reaction Al(N(CH3)2)2(acac)* → Al(N(CH3)2)2* + acac* on Al/Cu-terminated η2-CuAl(001) (axes b < c < a), acac: acetylacetonate
functional: harmonic transition-state theory on RPBE//rev-vdW-DF2
remark: no saddle, and the path may rise further
log10 k_fwd (s⁻¹) at 200 °C: 2.4
log10 k_fwd (s⁻¹) at 300 °C: 4.4
log10 k_fwd (s⁻¹) at 400 °C: 5.8
log10 of the site-normalized backward rate constant in s⁻¹ at unit coverages, 300 °C: 0.8
log10 of the reactive sticking coefficient at 300 °C: -11.5

reaction RuCp2* → Ru(Cp)* + (Cp)* on Al-terminated RuAl(100) precovered with 3.1 CH3CH(CH2)CH3 per nm², A = 1.61 nm²
functional: harmonic transition-state theory on RPBE//rev-vdW-DF2
remark: DFT didn't follow the whole path; may be too fast, as any rise to the separated fragments isn't counted; the reactant is unbound in this method, so this means little
log10 k_fwd (s⁻¹) at 200 °C: -22.1
log10 k_fwd (s⁻¹) at 300 °C: -16.0
log10 k_fwd (s⁻¹) at 400 °C: -11.7

CH₃CH₂OH* → CH₃CHOH* + H* on ethylbenzene-precovered Mo(110) (1.7 molecules/nm²), 1.75 nm² cell, PhEt: ethylbenzene
functional: harmonic transition-state theory on rev-vdW-DF2
remark: this method missed its lab check on clean surfaces' barriers; the search may have missed a lower arrangement of the layer
log10 k_fwd (s⁻¹) at 200 °C: 6.4
log10 k_fwd (s⁻¹) at 300 °C: 7.3
log10 k_fwd (s⁻¹) at 400 °C: 8.0
log10 of the site-normalized backward rate constant in s⁻¹ at unit coverages, 300 °C: 3.5

reaction hfac* → CF2C(O)CHC(CF3)O* + F* on Al/Cu-terminated θ-CuAl2(101), hfac: hexafluoroacetylacetonate
functional: harmonic transition-state theory on optB88-vdW//rev-vdW-DF2
remark: the same calculation in rev-vdW-DF2 missed its lab check on barriers; the surface itself rearranges
log10 k_fwd (s⁻¹) at 200 °C: 11.2
log10 k_fwd (s⁻¹) at 300 °C: 11.5
log10 k_fwd (s⁻¹) at 400 °C: 11.8
log10 of the site-normalized backward rate constant in s⁻¹ at unit coverages, 300 °C: -1.8

scission of Al(C₂H₅)(CH₃)* into Al(C₂H₅)* and CH₃* on Al-terminated ZrAl₃ (110) in the D0₂₃ (ZrAl3-type) structure
functional: harmonic transition-state theory on rev-vdW-DF2
remark: this method missed its lab check on barriers
log10 k_fwd (s⁻¹) at 200 °C: 12.2
log10 k_fwd (s⁻¹) at 300 °C: 12.2
log10 k_fwd (s⁻¹) at 400 °C: 12.1
log10 of the site-normalized backward rate constant in s⁻¹ at unit coverages, 300 °C: 10.6

reaction Rh(cod)(Cp)* → Rh(Cp)* + cod* on Rh(211) precovered with 7.9 O per nm², 1.78 nm² cell, cod: 1,5-cyclooctadiene
functional: harmonic transition-state theory on optB88-vdW//rev-vdW-DF2
remark: the same calculation in rev-vdW-DF2 missed its lab check on clean surfaces' barriers; the surface itself rearranges; the layer rearranges into a higher form than its reference, and a lower one may exist; an adsorbate's ring lies on the surface, and has nearly left its metal; DFT didn't follow the whole path; may be too fast, as any rise to the separated fragments isn't counted
log10 k_fwd (s⁻¹) at 200 °C: 7.7
log10 k_fwd (s⁻¹) at 300 °C: 9.2
log10 k_fwd (s⁻¹) at 400 °C: 10.2

the reaction IrF3* → IrF2* + F* on Ir(100)
functional: harmonic transition-state theory on optB88-vdW//rev-vdW-DF2
remark: the same calculation in rev-vdW-DF2 missed its lab check on barriers; further bonds break past the saddle
log10 k_fwd (s⁻¹) at 200 °C: 9.7
log10 k_fwd (s⁻¹) at 300 °C: 10.4
log10 k_fwd (s⁻¹) at 400 °C: 10.9
log10 of the site-normalized backward rate constant in s⁻¹ at unit coverages, 300 °C: 4.8

reaction Mo((CH3)3CN)2(N(CH3)2)2* → Mo((CH3)3CN)(N(CH3)2)2* + (CH3)3CN* on Si-terminated tetragonal MoSi2(112) precovered with 3.6 I per nm², A = 1.65 nm²
functional: harmonic transition-state theory on RPBE//rev-vdW-DF2
remark: the surface itself rearranges; may be too fast, as any rise to the separated fragments isn't counted; the reactant is unbound in this method, so this means little
log10 k_fwd (s⁻¹) at 200 °C: -18.4
log10 k_fwd (s⁻¹) at 300 °C: -12.9
log10 k_fwd (s⁻¹) at 400 °C: -9.1

dissociation of adsorbed MoOBr₂ into MoOBr* and Br* on Si-terminated Mo₅Si₃(110)
functional: harmonic transition-state theory on r²SCAN+rVV10//rev-vdW-DF2
remark: the same calculation in rev-vdW-DF2 missed its lab check on barriers
log10 k_fwd (s⁻¹) at 200 °C: 1.8
log10 k_fwd (s⁻¹) at 300 °C: 3.9
log10 k_fwd (s⁻¹) at 400 °C: 5.3
log10 of the site-normalized backward rate constant in s⁻¹ at unit coverages, 300 °C: 2.7

H₂O* → OH* + H* on Ru(0001) at a MeCp precoverage of 1.9 nm⁻², A = 1.59 nm²
functional: harmonic transition-state theory on r²SCAN+rVV10//rev-vdW-DF2
remark: the same calculation in rev-vdW-DF2 missed its lab check on clean surfaces' barriers
log10 k_fwd (s⁻¹) at 200 °C: 7.2
log10 k_fwd (s⁻¹) at 300 °C: 8.1
log10 k_fwd (s⁻¹) at 400 °C: 8.8
log10 of the site-normalized backward rate constant in s⁻¹ at unit coverages, 300 °C: 1.3

elementary step Co(CO)₄* + O* → Co(CO)₃* + CO₂* on Co(0001)
functional: harmonic transition-state theory on r²SCAN+rVV10//rev-vdW-DF2
remark: the same calculation in rev-vdW-DF2 missed its lab check on barriers; a ligand is bound by another atom than usual; its magnetic state may differ from rev-vdW-DF2's; a lower path, on which other bonds change too, may exist; only an estimate, as no saddle converged
log10 of the forward rate constant in s⁻¹ at 200 °C, per site at unit coverages: -7.2
log10 of the forward rate constant in s⁻¹ at 300 °C, per site at unit coverages: -3.6
log10 of the forward rate constant in s⁻¹ at 400 °C, per site at unit coverages: -1.1
log10 of the site-normalized backward rate constant in s⁻¹ at unit coverages, 300 °C: 1.8

the reaction Al(CH3CH(CH2)CH3)2Cl* → Al(CH3CH(CH2)CH3)Cl* + CH3CH(CH2)CH3* on Al-terminated Ni2Al3(10-11)
functional: harmonic transition-state theory on optB88-vdW//rev-vdW-DF2
remark: the same calculation in rev-vdW-DF2 missed its lab check on barriers
log10 k_fwd (s⁻¹) at 200 °C: 7.6
log10 k_fwd (s⁻¹) at 300 °C: 8.5
log10 k_fwd (s⁻¹) at 400 °C: 9.1
log10 of the site-normalized backward rate constant in s⁻¹ at unit coverages, 300 °C: 5.5
log10 of the reactive sticking coefficient at 300 °C: 0.0

Me-amd release from adsorbed SiHN(C(CH₃)(NCH₃))(CH₃) to give adsorbed Me-amd and adsorbed SiH on Ni/Si-terminated NiSi(010) (axes b < a < c), Me-amd: N,N'-dimethylacetamidinate
functional: harmonic transition-state theory on rev-vdW-DF2
remark: this method missed its lab check on barriers
log10 k_fwd (s⁻¹) at 200 °C: 8.9
log10 k_fwd (s⁻¹) at 300 °C: 9.7
log10 k_fwd (s⁻¹) at 400 °C: 10.2
log10 of the site-normalized backward rate constant in s⁻¹ at unit coverages, 300 °C: 3.7

the reaction IrCl(CO)3* → Ir(CO)3* + Cl* on Si-terminated IrSi(011) (axes b < a < c) precovered with 7.6 Cl per nm², 1.57 nm² cell
functional: harmonic transition-state theory on r²SCAN+rVV10//rev-vdW-DF2
remark: the same calculation in rev-vdW-DF2 missed its lab check on clean surfaces' barriers; a bond is so stretched that an adsorbate may be little more than its pieces; the layer rearranges into a higher form than its reference, and a lower one may exist; an adsorbed state may be short-lived; it may split as it lands; the barrier may be far too high, as the path may not begin at the reactant's lowest pose; may be too fast, as any rise to the separated fragments isn't counted
log10 k_fwd (s⁻¹) at 200 °C: 3.6
log10 k_fwd (s⁻¹) at 300 °C: 5.2
log10 k_fwd (s⁻¹) at 400 °C: 6.3

the reaction TaCl5* → TaCl4* + Cl* on Si-terminated TaSi2(10-12) precovered with 7.9 Cl per nm², 1.53 nm² cell
functional: harmonic transition-state theory on r²SCAN+rVV10//rev-vdW-DF2
remark: the same calculation in rev-vdW-DF2 missed its lab check on clean surfaces' barriers; the surface itself rearranges; the layer rearranges into a lower form than its reference; the layer has a lower arrangement that the search missed; the saddle has no imaginary mode on a rigid slab; counts from the reactant's rearranged layer; the top may be too high, as its layer is in a higher form than the reactant's; may include a further rebuilding of the surface; may be too fast, as any rise to the separated fragments isn't counted
log10 k_fwd (s⁻¹) at 200 °C: -8.8
log10 k_fwd (s⁻¹) at 300 °C: -5.2
log10 k_fwd (s⁻¹) at 400 °C: -2.7

surface reaction HfCl₄* + SiCl₃* → HfCl₃* + SiCl₄* on the Si-terminated HfSi(210) surface (axes b < c < a)
functional: harmonic transition-state theory on RPBE//rev-vdW-DF2
remark: further bonds break past the saddle
log10 of the forward rate constant in s⁻¹ at 200 °C, per site at unit coverages: -10.6
log10 of the forward rate constant in s⁻¹ at 300 °C, per site at unit coverages: -6.6
log10 of the forward rate constant in s⁻¹ at 400 °C, per site at unit coverages: -3.8
log10 of the site-normalized backward rate constant in s⁻¹ at unit coverages, 300 °C: 6.9